Within DFT (r2SCAN), interstitial H in amorphous In-Ga-Mg oxide (In:Ga:Mg = 1:1:1) (154-atom sample no. 4) (remark: a learned potential made the glass; not checked against measurements; the RPA puts such levels lower in energy) is found to have an E_CBM − ε(+1/-1) for the lowest-energy site at each q (hydride only at q = -1) of -0.75 eV and a trap depth below EC of the (+1/-1) level, with the energetically preferred site taken for each charge of -0.43 eV.
Within CCSD(T)//ωB97X-D3(BJ), the vapor-phase ligand metathesis of PtH2F4 with SiH4 giving PtH3F3 and SiH3F (remark: not checked against measurements; a species has a lower, rearranged form; strong spin-orbit coupling is left out) is found to have a H(products) − H(reactants) at 298 K of 129.0 kJ/mol.
the reaction Ta(CH3)3Cl2* → Ta(CH2)(CH3)2Cl2* + H* on Al-terminated Al3Ta(110) precovered with 7.2 CH3 per nm² (1.4 nm² cell) was studied in harmonic transition-state theory on optB88-vdW//rev-vdW-DF2 (remark: the same calculation in rev-vdW-DF2 missed its lab check on clean surfaces' barriers; the layer has a lower arrangement that the search missed; a lower path may have been missed; may be too fast, as any rise to the separated fragments isn't counted), where its log10 of the forward rate constant in s⁻¹ at 200 °C equals -6.0, its log10 of the forward rate constant in s⁻¹ at 300 °C equals -3.0, its log10 of the forward rate constant in s⁻¹ at 400 °C equals -0.8 and its log₁₀ of the reaction probability per gas-surface collision at 300 °C, without blocking by the layer equals -16.3.
an O vacancy near the SiO2/Si0.75Ge0.25(001) interface, Si0.75Ge0.25 coherently strained to Si (2.0 Å into the amorphous SiO2 from interface 1, total charge 0, reaction: Si-Si + NH3 → Si-NH2 + H-Si) was studied in HISS + transition-state theory with a kT/h prefactor (remark: one path at one site in one model; an end point may not be fully relaxed; more than one step, with one saddle converged; not checked against measurements), where its log10(kf/s⁻¹) with zero-point energy correction at 125 °C equals 2.9 and its log10(kf/s⁻¹) with zero-point energy correction at 400 °C equals 7.2.
Within transition-state theory with Eckart tunneling on r2SCAN-D4//ωB97X-D3(BJ), the silylation Cu(acac)2 + SiHCl3 → Cu(SiCl3)(acac) + acacH in the gas phase (Hacac: acetylacetone (enol), acac: acetylacetonate) (remark: not checked against measurements) is found to have a log10(k∞/cm³ molecule⁻¹ s⁻¹) at 100 °C of -29.4, a log10(k∞/cm³ molecule⁻¹ s⁻¹) at 200 °C of -26.3, a log10(k∞/cm³ molecule⁻¹ s⁻¹) at 300 °C of -24.3 and a log10(k∞/cm³ molecule⁻¹ s⁻¹) at 400 °C of -22.9.
(Ga, Li) co-doped rutile TiO2 (1 Ti-site Ga and 1 interstitial Li in 16 f.u.) (most stable arrangement identified, unstressed, Cm (No. 8), ideal rutile frame with a ≤ b, mechanically clamped monodomain at 0 K) was studied in DFT (PBEsol) (remark: the same calculation in r2SCAN+rVV10 missed its lab check; the rutile cell can't hold a distortion that may lower it; undoped rutile TiO2 comes out much too soft), where its smallest principal value of the zero-frequency dielectric tensor equals 88.7, its middle principal value of the diagonalised static permittivity tensor equals 110 and its largest eigenvalue of the static dielectric tensor equals 170.
A pair made of a substitutional nitrogen impurity and a substitutional boron impurity in diamond (carbon) (charge -1, Cs symmetry, atom: the defect's B, with 1 N and 3 C as neighbours) was studied in RPBE at r2SCAN's lattice, where its highest local vibrational mode (LVM) frequency with only this atom allowed to move equals 1019 cm^-1.
An O atom (bonded to 4 In at 2.13 to 2.46 Å) in am-In2O3 (defect-free, melt-quenched sample 7) was studied in r2SCAN with semicore states (remark: such values missed their lab check; a learned potential made the glass; the sign means little, as η is near 1), where its NQCC C_Q for ¹⁷O equals -2.15 MHz.
Within HISS, magnesium on the aluminum site in α-aluminum oxide (spin-polarized, total moment 2 μB at charge state +1 and 1 μB at charge state 0) (remark: such values missed their lab check) is found to have an effective vibrational energy ħΩ of the charge +1 state along the +1/0 configuration coordinate of 54 meV, an energy released on relaxing charge state 0 from the equilibrium geometry of charge state +1 to its own of 1.88 eV, a Huang–Rhys factor S for relaxation in charge state 0 from the geometry of charge state +1 of 28, an effective vibrational energy ħΩ of the charge 0 state along the +1/0 configuration coordinate of 61 meV and an emission FWHM at 0 K for electron capture in charge state +1 of 0.83 eV.
Within r2SCAN + transition-state theory, interstitial H in non-crystalline InGaZnO4 (structure 7, 168 atoms per cell) (remark: a learned potential made the glass; the activation energy is too high, to judge by measurements) is found to have a log10 of the defect diffusivity in cm²/s, charge +1, 100 °C of -15.9, a log10 of the defect diffusivity in cm²/s, charge +1, 200 °C of -13.1, a log10 of the defect diffusivity in cm²/s, charge +1, 300 °C of -11.2 and a log10 of the defect diffusivity in cm²/s, charge +1, 400 °C of -9.9.
An O atom (bonded to 2 In, 1 Ga and 1 Zn; 2.55 Å from the defect) at an O vacancy (charge +2; the missing O was bonded to 4 In; nearest metals In at 2.0 Å, In at 2.6 Å, In at 2.6 Å, In at 2.7 Å and In at 3.6 Å) in a-In–Ga–Zn–O with cation ratio In:Ga:Zn = 4:1:1 was studied in DFT (r2SCAN) (remark: such values missed their lab check; a learned potential made the glass; includes a lasting rearrangement of the glass), where its NQCC C_Q for ¹⁷O equals -1.72 MHz and its EFG asymmetry parameter η equals 0.76.
HfO2:(Y,P) in the polar Pca2₁ phase, on 3.12% and 3.12% of cation sites respectively (zero pressure, single Hf30YPO64 SQS realization, uniform (no nucleation or domain walls) switching through the tetragonal phase) was studied in DFT (PBEsol) (remark: not checked against measurements), where its total energy change on polarization reversal with the dopant configuration frozen equals 0.6 meV per formula unit and its spontaneous polarisation along c, taken as half the switched charge equals 47.3 μC/cm2.
An F atom (bonded to 2 Hf of the surface) of reacted F2 (split into 2 × F (on Hf)) on hydroxylated monoclinic HfO2(-111), with 2.3 terminal OH, 2.3 bridging OH and 2.3 H2O per nm² (coverage 0.76 per nm²) was studied in HSE06 ΔSCF on r2SCAN+rVV10 geometries (remark: its lab check passed, but had no case like this; other products may be lower), where its F 1s core ionization energy (relative to the vacuum level of the surface with no adsorbate, calibrated using one experimental peak) equals 689.15 eV.
Within ωB97X-D3(BJ), the transition state of the gas-phase ligand exchange TiH2F2 + SiH4 → TiH3F + SiH3F (singlet path) is found to have a magnitude of ν_imag of 195 cm^-1, a length of the additional Ti-Si bond between the two reactants of 2.91 angstrom, a MBO of the extra Ti–Si bond between the two reactants of 0.22 and a net Hirshfeld charge on the first reactant moiety of -0.03 e.
An O atom (neighbours Ga at 1.92 Å (which has 3 O), In at 2.10 Å (6 O), In at 2.12 Å (6 O); 3.14 Å from the defect) at an O vacancy with one H 3.3 Å away (charge -1; as H on metal; the missing O was bonded to 2 Ga and 1 Zn; the metals nearest to the vacant site are Ga at 1.6 Å, In at 2.0 Å, Ga at 2.2 Å, Zn at 3.3 Å and In at 3.7 Å) in a-In–Ga–Zn–O with cation ratio In:Ga:Zn = 10:1:1 was studied in HSE06 on r2SCAN geometries (remark: such values missed their lab check; a learned potential made the glass; it may ionize in a larger cell; metals trap two of the electrons, and in HSE06 such forms are almost never as stable as charge +1; includes a lasting rearrangement of the glass), where its NQCC C_Q for ¹⁷O equals 3.19 MHz and its EFG asymmetry parameter η equals 0.59.
the reaction Ru(dmpd)2* → Ru(dmpd)* + dmpd* on Ru(0001) precovered with 1.3 dmpd per nm² (1.59 nm² cell, dmpd: 2,4-dimethylpentadienyl) was studied in rev-vdW-DF2 (remark: the saddle is mainly another motion than the bond's breaking), where its length of the breaking Ru-C bond in the transition state equals 2.28 angstrom, its imaginary frequency of the transition state (magnitude, rigid slab) equals 142 cm^-1, its net QTAIM charge on the adsorbate in the transition state equals -0.44 e and its zero-point energy contribution to the forward activation barrier equals -0.13 eV.